* CsPbSbBr6 (space group P312): WC calculated minimum vertical band gap 2.726 eV